## Cu2HfSe3 (space group C2/m)
PET-OMat-S (machine-learned potential) results
remark: without LO-TO splitting
highest-frequency Γ mode without LO–TO splitting: 240 cm^-1

## Cd4Zn3S7 (space group R3m)
Stillinger-Weber (force field) results
atomic volume: 22.5 Å^3/atom

## ordered Ga0.6Al0.4As0.6P0.4 (space group Cm), strained +2.25% in shear between [001] and [010]
r2SCAN results
remark: without LO-TO splitting
highest-frequency Γ mode without LO–TO splitting: 432 cm^-1

## Ag4Cu2Ga intermetallic (space group I4/mmm)
PET-OMat-S (machine-learned potential) results
incompressibility: 88 GPa

## 4H-SiC (space group P63mc), +1.6% uniaxial strain along [11-20]
GFN1-xTB (tight binding) results
elastic strain energy: 3.112 meV per atom
applied uniaxial stress (σ > 0 for tension): 5.493 GPa

## ordered KLiS0.5Te0.5 (space group P4mm)
PET-OMAD-S (machine-learned potential) results
atomic volume: 24.9 Å^3/atom

## Cu2AgSn2 intermetallic (space group P-3m1)
PET-OMAD-S (machine-learned potential) results
lowest zone-center optical phonon frequency (negative if imaginary): 62.09 cm^-1

## InAlS3 (space group R3m), +1.5% biaxial strain in the (0001) plane
M08-SO results
calculated energy gap: 4.97 eV

## TiMoS4 (titanium molybdenum sulfide) (space group R3m)
rVV10 results
lowest zone-center optical phonon frequency (negative if imaginary): 30.99 cm^-1

## NbPtNi4 intermetallic (space group F-43m)
HSE06 results
calculated energy gap: 0.00 eV

## ordered In0.6Ga0.4Sb (space group Cm)
MN15 results
calculated energy gap: 0.83 eV

## V6N (vanadium nitride) (space group P-31m)
PET-MAD-S 1.6 (machine-learned potential) results
remark: without LO-TO splitting
highest-frequency Γ mode without LO–TO splitting: 661 cm^-1

## double perovskite TaAlSr2O6 (space group Fm-3m)
r2SCAN results
remark: without LO-TO splitting
highest-frequency Γ mode without LO–TO splitting: 870 cm^-1

## KAsTe2 (space group R3m)
LAK results
conduction-band effective mass: 0.15 m_0

## SnWO5 (tin tungsten oxide) (space group Cm)
AM05 results
remark: doubtful
direction-averaged hole mass mh (harmonic mean): 2.213 m_0

## HgSnCl6 (space group R-3)
PBEsol results
calculated energy gap: 1.36 eV